compound, space group, method, theoretical density [g/cm^3], mean nearest-neighbor separation [Å], a [Å], avg. NN distance at the Er site (6 neighbors) [Å]
Ra2ErMoO6, Fm-3m, DFT (PBEsol), 9.063, 2.191, 8.409, 2.245